| compound | system | functional | remark | d_O-Si [Å] | surface–adsorbate O–Co bond length [Å] |
|---|---|---|---|---|---|
| hydroxylated α-cristobalite SiO2(101) (single silanols, 4.9 OH/nm²) | surface O atom (bonded to Si, and to Co of the adsorbate; 0.4 Å below the adsorbate-free surface's top heavy atom) beside the adsorbed product of the step O-H* + Co(iPr-amd)2 → O-Co(iPr-amd)* + HiPr-amd (iPr-amd = N,N'-diisopropylacetamidinato), adsorbate coverage of 0.61 per nm² | r2SCAN+rVV10 | the product may have lower forms | 1.57 | 1.86 |